Calculated properties

Q: What does HSE06@PBE give for ordered In0.5Ga0.5N(11-20) surface (space group R3m) (10.2-Å-thick slab)?
A: The electron affinity (EA) is 4.7 eV.

Task: estimate the r²SCAN result for the (100) facet of anhydrite (CaSO4) (3.5-Å-thick slab).
Answer: electron affinity (EA) 1.6 eV

Task: estimate the GGA-PBEsol result for ordered Ga0.5Al0.5N(11-20) surface (space group P3m1) (7.9-Å-thick slab).
Answer: electron affinity (EA) 3.6 eV

Task: estimate the GGA-PBE result for rock-salt ScN(001) surface (4.5-Å-thick slab).
Answer: electron affinity (EA) 2.6 eV